Calculated properties

Formula & Symmetry & experiment & Theory & Remark & Formation energy [eV per atom] \\
\hline
lead mercury telluride (PbHgTe2) & R-3m & - & PET-OMat-S (machine-learned potential) & - & -0.18 \\
lanthanum iron phosphide (LaFe2P2) & I4/mmm & - & SevenNet-0 (machine-learned potential) & - & -1.04 \\
titanium monoaluminide & P-6m2 & TiAl (P4/mmm): formation enthalpy = -72.4 kJ/mol (from fcc Al and alpha-Ti) & optB86b-vdW & - & -0.26 \\
indium monoantimonide & P-6m2 & InSb (F-43m): formation enthalpy = -30.5 kJ/mol (298.15 K) & DFT-LDA & - & 0.11 \\
GeSc4Te7 & P-3m1 & - & r2SCAN meta-GGA & doubtful: it includes the strain energy of another functional's geometry & -1.15 \\
lutetium yttrium aluminum oxide (LuYAl2O6) & Fm-3m & - & DFT (PBEsol) & - & -3.31 \\
In3Sb3P4As2 & Cm & - & r2SCAN meta-GGA & doubtful: it includes the strain energy of another functional's geometry & 0.04 \\
HfMo5N6 & C2/m & - & rVV10 & doubtful: it includes the strain energy of another functional's geometry & -0.59 \\
cobalt monogermanide & Pnma & - & RPBE & - & -0.16 \\
titanium tantalum silicide (Ti3TaSi8) & Cm & - & PET-OMat-S (machine-learned potential) & - & -0.50 \\
cobalt platinum nickel germanide (Co2PtNiGe8) & C2/m & - & DFT (PBEsol) & - & -0.26 \\
Cd4As2Se & P-6m2 & - & r2SCAN meta-GGA & - & -0.25 \\
Sc2GeSnO7 & Cm & - & DFT (PBEsol) & - & -2.52 \\
calcium nickel silicide (Ca2Ni3Si2) & Pmma & - & DFT (PBE) & - & -0.56 \\
dichromium phosphide & I41/amd & - & revPBE & doubtful: it includes the strain energy of another functional's geometry & 0.32 \\
Sb4S3Te3 & Immm & - & MACE-MPA-0 (machine-learned potential) & doubtful: it relaxed to a cell whose proportions differ from the given one's by over 8% & 0.05 \\